Calculated properties

Formula	Symmetry	System	Theory	Result
Bi2 Cu1 K1 S4	P2₁	substitutional Ag impurity at the K site (Ag_K), substituted fraction x = 1/4	PET-MAD-S 1.6 (machine-learned potential)	energy of substitution 2.98 eV
ordered BaTeSe₁.₅S₀.₅	Amm2	-	r²SCAN	mean atomic volume 31.0 A^3/atom
Mo5 W4 Zr1(110) surface	P4/mmm	4.5 Å thin film	EAM (force field)	γ_surf 2.35 J m-2
Au1 Sb1 Sr1 Te3(010) surface	P2₁/m	4.4 Å thin film	HSE06	mean nearest-neighbour distance 2.816 angstrom; slab thickness d between the centres of the outermost atoms 3.888 angstrom; minimum interatomic distance 2.709 angstrom